MoP (P-6m2), B trapped at a vacancy of P | r²SCAN (remark: not checked against measurements) | log₁₀(N_vac/N_host) for a trapped B fraction of 0.5 at T = 100 °C: -60.0 | log₁₀(N_vac/N_host) for a trapped B fraction of 0.5 at T = 400 °C: -33.5 | log₁₀(N_vac/N_host) for a trapped B fraction of 0.5 at T = 800 °C: -21.1
Ti5Si3 (#193), V_Si–B complex | r2SCAN+rVV10 on rescaled r2SCAN geometries (remark: not checked against measurements) | log₁₀(N_vac/N_host) for a trapped B fraction of 0.5 at T = 100 °C: -26.2 | log₁₀(N_vac/N_host) for a trapped B fraction of 0.5 at T = 400 °C: -15.1 | log₁₀(N_vac/N_host) for a trapped B fraction of 0.5 at T = 800 °C: -10.0